DFT results

CuGaSr (P-6m2, #187) by DFT-r2SCAN => cell volume per atom 23.7 Å^3/atom
SrIn2Pb2 (I4/mmm) by DFT-PBEsol => cell volume per atom 31.5 Å^3/atom